Calculated properties

According to G0W0@ωB97X-D3(BJ)//ωB97X-D3(BJ), gaseous NiCl2(C2H4) (name: dichloro(ethylene)nickel) (remark: not checked against measurements) has an E_B of occupied level 13 (numbered from the HOMO, degenerate levels grouped) of 12.7 eV, an E_B of occupied level 14 (numbered from the HOMO, degenerate levels grouped) of 13.2 eV, an E_B of occupied level 15 (numbered from the HOMO, degenerate levels grouped) of 13.3 eV, an E_B of occupied level 16 (numbered from the HOMO, degenerate levels grouped) of 13.5 eV, an E_B of occupied level 17 (numbered from the HOMO, degenerate levels grouped) of 13.9 eV and an E_B of occupied level 18 (numbered from the HOMO, degenerate levels grouped) of 14.2 eV.

According to G0W0@ωB97X-D3(BJ)//ωB97X-D3(BJ), gaseous Hf(OMe)3(OSiMe3) (name: trimethoxo(trimethylsiloxo)hafnium) (remark: not checked against measurements) has an E_B of occupied level 13 (numbered from the HOMO, degenerate levels grouped) of 15.4 eV, an E_B of occupied level 14 (numbered from the HOMO, degenerate levels grouped) of 16.1 eV, an E_B of occupied level 15 (numbered from the HOMO, degenerate levels grouped) of 21.8 eV, an E_B of occupied level 16 (numbered from the HOMO, degenerate levels grouped) of 21.8 eV, an E_B of occupied level 17 (numbered from the HOMO, degenerate levels grouped) of 22.7 eV and an E_B of occupied level 18 (numbered from the HOMO, degenerate levels grouped) of 28.5 eV.

According to G0W0@ωB97X-D3(BJ)//ωB97X-D3(BJ), gaseous Si(OMe)3(O2CH) (name: (formato)trimethoxysilane) has an E_B of occupied level 13 (numbered from the HOMO, degenerate levels grouped) of 16.8 eV, an E_B of occupied level 14 (numbered from the HOMO, degenerate levels grouped) of 17.8 eV and an E_B of occupied level 15 (numbered from the HOMO, degenerate levels grouped) of 18.3 eV.

According to G0W0@ωB97X-D3(BJ)//ωB97X-D3(BJ), gaseous RuO2I2 (name: diiododioxoruthenium) (remark: not checked against measurements) has an E_B of occupied level 13 (numbered from the HOMO, degenerate levels grouped) of 21.4 eV, an E_B of occupied level 14 (numbered from the HOMO, degenerate levels grouped) of 21.8 eV, an E_B of occupied level 15 (numbered from the HOMO, degenerate levels grouped) of 29.1 eV and an E_B of occupied level 16 (numbered from the HOMO, degenerate levels grouped) of 30.0 eV.

According to G0W0@ωB97X-D3(BJ)//ωB97X-D3(BJ), gaseous TaCl4(NC4H8) (name: tetrachloro(pyrrolidino)tantalum) (remark: not checked against measurements) has an E_B of occupied level 13 (numbered from the HOMO, degenerate levels grouped) of 13.6 eV, an E_B of occupied level 14 (numbered from the HOMO, degenerate levels grouped) of 14.1 eV, an E_B of occupied level 15 (numbered from the HOMO, degenerate levels grouped) of 14.4 eV, an E_B of occupied level 16 (numbered from the HOMO, degenerate levels grouped) of 15.1 eV, an E_B of occupied level 17 (numbered from the HOMO, degenerate levels grouped) of 15.6 eV and an E_B of occupied level 18 (numbered from the HOMO, degenerate levels grouped) of 17.4 eV.

At the G0W0@ωB97X-D3(BJ)//ωB97X-D3(BJ) level, gaseous GaCl(OEt) (name: chloro(ethoxo)gallium) (remark: not checked against measurements) shows an E_B of occupied level 13 (numbered from the HOMO, degenerate levels grouped) of 16.0 eV, an E_B of occupied level 14 (numbered from the HOMO, degenerate levels grouped) of 16.7 eV, an E_B of occupied level 15 (numbered from the HOMO, degenerate levels grouped) of 20.6 eV, an E_B of occupied level 16 (numbered from the HOMO, degenerate levels grouped) of 24.2 eV, an E_B of occupied level 17 (numbered from the HOMO, degenerate levels grouped) of 24.5 eV and an E_B of occupied level 18 (numbered from the HOMO, degenerate levels grouped) of 24.7 eV.

According to G0W0@ωB97X-D3(BJ)//ωB97X-D3(BJ), gaseous NCO (name: the neutral radical of the isocyanato ligand) (remark: not checked against measurements) has an E_B of occupied level 13 (numbered from the HOMO, degenerate levels grouped) of 35.5 eV.

At the G0W0@ωB97X-D3(BJ)//ωB97X-D3(BJ) level, gaseous As(NH2)(OtBu)2 (name: aminobis(tert-butoxy)arsine) shows an E_B of occupied level 13 (numbered from the HOMO, degenerate levels grouped) of 15.3 eV, an E_B of occupied level 14 (numbered from the HOMO, degenerate levels grouped) of 15.7 eV, an E_B of occupied level 15 (numbered from the HOMO, degenerate levels grouped) of 15.9 eV, an E_B of occupied level 16 (numbered from the HOMO, degenerate levels grouped) of 16.5 eV, an E_B of occupied level 17 (numbered from the HOMO, degenerate levels grouped) of 17.4 eV and an E_B of occupied level 18 (numbered from the HOMO, degenerate levels grouped) of 18.3 eV.

According to G0W0@ωB97X-D3(BJ)//ωB97X-D3(BJ), gaseous Nb(NEt2)2 (name: bis(diethylamido)niobium) (remark: not checked against measurements) has an E_B of occupied level 13 (numbered from the HOMO, degenerate levels grouped) of 14.3 eV, an E_B of occupied level 14 (numbered from the HOMO, degenerate levels grouped) of 15.4 eV, an E_B of occupied level 15 (numbered from the HOMO, degenerate levels grouped) of 15.7 eV, an E_B of occupied level 16 (numbered from the HOMO, degenerate levels grouped) of 16.0 eV, an E_B of occupied level 17 (numbered from the HOMO, degenerate levels grouped) of 18.7 eV and an E_B of occupied level 18 (numbered from the HOMO, degenerate levels grouped) of 20.5 eV.

According to G0W0@ωB97X-D3(BJ)//ωB97X-D3(BJ), gaseous MoCl2(CO)2 (name: dicarbonyldichloromolybdenum) (remark: not checked against measurements) has an E_B of occupied level 13 (numbered from the HOMO, degenerate levels grouped) of 19.5 eV, an E_B of occupied level 14 (numbered from the HOMO, degenerate levels grouped) of 19.8 eV, an E_B of occupied level 15 (numbered from the HOMO, degenerate levels grouped) of 24.5 eV, an E_B of occupied level 16 (numbered from the HOMO, degenerate levels grouped) of 24.8 eV and an E_B of occupied level 17 (numbered from the HOMO, degenerate levels grouped) of 35.4 eV.

According to G0W0@ωB97X-D3(BJ)//ωB97X-D3(BJ), gaseous ReO2F (name: fluorodioxorhenium) (remark: not checked against measurements) has an E_B of occupied level 13 (numbered from the HOMO, degenerate levels grouped) of 37.7 eV.

According to G0W0@ωB97X-D3(BJ)//ωB97X-D3(BJ), gaseous Al(OiPr)2 (name: diisopropoxoaluminium) (remark: not checked against measurements) has an E_B of occupied level 13 (numbered from the HOMO, degenerate levels grouped) of 16.8 eV, an E_B of occupied level 14 (numbered from the HOMO, degenerate levels grouped) of 19.3 eV, an E_B of occupied level 15 (numbered from the HOMO, degenerate levels grouped) of 19.5 eV, an E_B of occupied level 16 (numbered from the HOMO, degenerate levels grouped) of 22.4 eV, an E_B of occupied level 17 (numbered from the HOMO, degenerate levels grouped) of 24.4 eV and an E_B of occupied level 18 (numbered from the HOMO, degenerate levels grouped) of 30.2 eV.

According to G0W0@ωB97X-D3(BJ)//ωB97X-D3(BJ), gaseous PdCl2(PMe3) (name: dichloro(trimethylphosphine)palladium) (remark: not checked against measurements) has an E_B of occupied level 13 (numbered from the HOMO, degenerate levels grouped) of 14.7 eV, an E_B of occupied level 14 (numbered from the HOMO, degenerate levels grouped) of 15.3 eV, an E_B of occupied level 15 (numbered from the HOMO, degenerate levels grouped) of 16.0 eV, an E_B of occupied level 16 (numbered from the HOMO, degenerate levels grouped) of 16.5 eV, an E_B of occupied level 17 (numbered from the HOMO, degenerate levels grouped) of 19.2 eV and an E_B of occupied level 18 (numbered from the HOMO, degenerate levels grouped) of 23.3 eV.